Q: What does DFT-r2SCAN give for (111) cleavage through a layer of substitutional W on Al sites in Al (Fm-3m) (3.63 W per nm² or 1 per 4 primitive cells of the plane, neutral cell, cut between atomic planes 2.30 Å apart)?
A: The rigid separation energy (at a rigid opening of 0.25 Å) is 0.190 J/m², the rigid separation energy (at a rigid opening of 0.45 Å) is 0.499 J/m², the rigid separation energy (at a rigid opening of 0.51 Å) is 0.600 J/m², the rigid separation energy (at a rigid opening of 0.65 Å) is 0.833 J/m², the rigid separation energy (at a rigid opening of 0.9 Å) is 1.203 J/m² and the rigid separation energy (at a rigid opening of 1.4 Å) is 1.712 J/m².

Task: estimate the DFT-r2SCAN result for (111) cleavage through a layer of substitutional Cr on Cu sites in Cu (Fm-3m) (4.52 Cr per nm² or 1 per 4 primitive cells of the plane, neutral cell, cut between atomic planes 2.06 Å apart).
Answer: rigid separation energy (at a rigid opening of 2.2 Å) 2.865 J/m² and rigid separation energy (rigidly separated, far apart) 3.144 J/m²

Task: estimate the DFT-r2SCAN result for (211) cleavage of Ir (Fm-3m) (cut between atomic planes 0.78 Å apart).
Answer: rigid separation energy (at a rigid opening of 0.15 Å) 0.216 J/m², rigid separation energy (at a rigid opening of 0.3 Å) 0.709 J/m², rigid separation energy (at a rigid opening of 0.45 Å) 1.309 J/m², rigid separation energy (at a rigid opening of 0.6 Å) 1.922 J/m², rigid separation energy (at a rigid opening of 0.8 Å) 2.683 J/m² and rigid separation energy (at a rigid opening of 1.05 Å) 3.509 J/m²

Q: What does DFT-r2SCAN give for cleavage fracture along a (0001) sheet of O_i defects in Ru (P63/mmc) (3.95 O per nm² or 1 per 4 primitive cells of the plane, neutral cell, cut between atomic planes 2.13 Å apart)?
A: The rigid separation energy (at a rigid opening of 2.2 Å) is 3.956 J/m² and the rigid separation energy (rigidly separated, far apart) is 4.205 J/m².